1. Cs7Li2(PO4)2 (P-1): DFT-PBE density 2.71 g/cm³, cohesive energy 3.97 eV/atom, states at Fermi level 0.23 per eV per atom